DFT results

Within r2SCAN, Ba2 Co1 N2 Ni1 in Pmmm, No. 47 is found to have a magnetic moment per atom of 0.00 Bohr magnetons per atom.
As1 Ba1 Na1 O4 in P3m1, No. 156 was studied in r2SCAN, where its theoretical direct band gap equals 4.52 eV.
Within r2SCAN, Ga1 Zn4 Zr5 in P4/mmm, No. 123 is found to have a zirconium 4d density of states at the Fermi energy per eV per zirconium atom of 0.81, a zinc 3d density of states at the Fermi energy per eV per zinc atom of 0.010, a gallium 4s density of states at the Fermi energy per eV per gallium atom of 0.042 and a gallium 4p density of states at the Fermi energy per eV per gallium atom of 0.15.
Cl8 Cu2 Mn1 Rb1 in P-1, No. 2 was studied in r²SCAN+U+rVV10 shifted to the HSE06 gap, where its theoretical blueshift of the absorption onset from the bandgap equals 0.11 eV, its E_onset (direct absorption, α = 10/μm) equals 2.47 eV, its α_dir(589 nm) equals 2.2 per μm and its limiting efficiency of a 0.5-micrometre-thick solar cell based on the direct absorption spectrum equals 25.2 %.
Within r²SCAN+rVV10, C26H14Cl2N2O4 in P-1 is found to have a theoretical direct band gap of 1.13 eV.
Within r²SCAN+U, Ba4 Cr2 Mo1 O12 W1 in R-3m, No. 166 is found to have a splitting between the top valence band and the next same-spin band of 0.34 eV.
Hf3 Sc4 Zr2 in P3m1, No. 156 was studied in r2SCAN, where its formation energy from the elements equals 0.04 eV atom⁻¹.
ZrTiNi in P4/nmm was studied in r2SCAN, where its nearest-neighbour Ti–Ni distance equals 2.44 Å and its nearest-neighbour Zr–Ni distance equals 2.46 Å.
Within r2SCAN, Sr2AgAu3Zn4 in P-4m2 is found to have a B_0 of 71 GPa.
Co1 Cr2 Se4 in Fd-3m, No. 227 was studied in r2SCAN, where its V/N equals 20.4 Å^3/atom.
Ba2 Cu1 Ge4 Pt3 in P-4m2, No. 115 was studied in r2SCAN, where its Ge 4s electron count per atom (filled states) equals 1.6, its barycentre of the filled part of the Ge 4s band referenced to the Fermi energy equals -8.57 eV, its Ge 4p electron count per atom (filled states) equals 3.1 and its barycentre of the filled part of the Ge 4p band referenced to the Fermi energy equals -3.16 eV.
Within r²SCAN+U, Fe2 Mo1 O9 Sr3 in C2/m, No. 12 is found to have a splitting between the top valence band and the next same-spin band of 0.00 eV.